{"formula": "tetragonal MnFe2ZnN", "sg": "P4/mmm", "case": "+2% biaxial strain in the (110) plane, other dimensions held", "xc": "DFT-HSE06", "net moment [μB per atom]": 1.74}
{"formula": "cubic Fe3Ge", "sg": "Pm-3m", "case": "-2% uniaxial strain along [111]", "expt.": "unstrained Fe3Ge (cubic, Pm-3m): saturation moment per atom = 1.65 μB", "xc": "DFT-HSE06", "net moment [μB per atom]": 2.13}